DFT results

crystal, space group, case, functional, strain energy Es [meV per atom], mean in-plane normal stress in the tension-positive convention [GPa]
Ge3Cl2Br4, P-3m1, +1.2% equibiaxial strain in (0001), r²SCAN+rVV10, 1.167, 0.608